{"compound": "tetragonal La2ZnO2", "space_group": "#139", "method": "r2SCAN", "net moment [μB/atom]": 0.00}
{"compound": "Na2TiO3", "space_group": "C2/c", "method": "r2SCAN", "net moment [μB/atom]": 0.00}
{"compound": "Ba3Er2O5Te", "space_group": "P4/mmm", "method": "r2SCAN", "remark": "4f moments left out", "net moment [μB/atom]": 0.00}
{"compound": "orthorhombic Mn6Rh5Al", "space_group": "#65", "method": "r2SCAN", "net moment [μB/atom]": 0.00}
{"compound": "Cu2SiTeS2", "space_group": "Imm2", "method": "r2SCAN+rVV10", "net moment [μB/atom]": 0.00}
{"compound": "tetragonal ZrTi2Co", "space_group": "#123", "method": "r2SCAN", "remark": "the magnetic order is undecided", "net moment [μB/atom]": 0.24}
{"compound": "orthorhombic Th2Cu2In", "space_group": "#65", "method": "PBEsol", "net moment [μB/atom]": 0.00}
{"compound": "stillwellite-type PrGeBO5", "space_group": "P31", "method": "HSE06", "remark": "4f moments left out", "net moment [μB/atom]": 0.00}
{"compound": "orthorhombic TbFeSi2", "space_group": "#63", "method": "r2SCAN", "remark": "4f moments left out", "net moment [μB/atom]": 0.00}
{"compound": "hexagonal V5Ge3B", "space_group": "#193", "method": "r2SCAN", "net moment [μB/atom]": 0.00}
{"compound": "orthorhombic NdCr2B6", "space_group": "#71", "method": "r2SCAN", "remark": "4f moments left out", "net moment [μB/atom]": 0.00}
{"compound": "Co3Ni", "space_group": "P63/mmc", "method": "r2SCAN", "net moment [μB/atom]": 1.51}
{"compound": "trigonal LaAl2Ge2", "space_group": "#164", "method": "r2SCAN+rVV10", "net moment [μB/atom]": 0.00}
{"compound": "monoclinic In2SiTe6", "space_group": "#15", "method": "r2SCAN", "net moment [μB/atom]": 0.00}
{"compound": "rhombohedral NiAl15Sb12As4", "space_group": "#160", "method": "r2SCAN+rVV10", "net moment [μB/atom]": 0.05}
{"compound": "rhombohedral Sr3ScCrO6", "space_group": "#167", "method": "r2SCAN", "net moment [μB/atom]": 0.00}
{"compound": "triclinic SrMo2O5(SeO3)2", "space_group": "#2", "method": "r2SCAN+rVV10", "net moment [μB/atom]": 0.00}
{"compound": "orthorhombic LaIr2B2", "space_group": "#70", "method": "r2SCAN+rVV10", "net moment [μB/atom]": 0.00}
{"compound": "W3TeO12", "space_group": "P1", "method": "r2SCAN", "net moment [μB/atom]": 0.00}
{"compound": "orthorhombic AgMg2InSe4", "space_group": "#31", "method": "r2SCAN+rVV10", "net moment [μB/atom]": 0.00}
{"compound": "tetragonal UFeIr2", "space_group": "#123", "method": "r2SCAN", "net moment [μB/atom]": 0.38}
{"compound": "rhombohedral Sc4HfN5", "space_group": "#166", "method": "r2SCAN", "net moment [μB/atom]": 0.00}
{"compound": "LiCrGeO4", "space_group": "Imma", "method": "r2SCAN+U+rVV10", "net moment [μB/atom]": 0.00}
{"compound": "cubic magnesium oxide", "space_group": "#225", "method": "r2SCAN+rVV10", "net moment [μB/atom]": 0.00}
{"compound": "Cu16Ga16Te16SeS15", "space_group": "P1", "method": "r2SCANh", "net moment [μB/atom]": 0.00}
{"compound": "orthorhombic ruthenium sesquisilicide", "space_group": "#60", "method": "r2SCANh", "net moment [μB/atom]": 0.00}
{"compound": "SrGaIrO6", "space_group": "P312", "method": "r2SCAN", "remark": "the magnetic order is undecided", "net moment [μB/atom]": 0.00}
{"compound": "PbNi7B16O32", "space_group": "C2", "method": "r2SCAN+U", "net moment [μB/atom]": 0.04}
{"compound": "cubic Sc2PdGe", "space_group": "#225", "method": "r2SCAN", "net moment [μB/atom]": 0.00}
{"compound": "Zr3PSe3", "space_group": "P21/m", "method": "r2SCAN", "net moment [μB/atom]": 0.00}
{"compound": "In24IrSi23O72", "space_group": "C2", "method": "r2SCAN", "remark": "the magnetic order is undecided", "net moment [μB/atom]": 0.01}
{"compound": "BaYCuSe3", "space_group": "Cmcm", "method": "r2SCAN+rVV10", "net moment [μB/atom]": 0.00}